Task: estimate the r2SCAN result for ScBe4C2N (space group R-3m).
Answer: mean atomic volume 8.2 Å3/atom

Task: estimate the r2SCAN+rVV10 result for Y4TiSb5 (space group P-3m1).
Answer: mean atomic volume 28.0 Å3/atom

Task: estimate the r2SCAN+D4 result for Bi2ZnTiO6 (space group P312).
Answer: mean atomic volume 13.8 Å3/atom

Task: estimate the r2SCAN result for CrGe3 (space group Pmma).
Answer: mean atomic volume 16.7 Å3/atom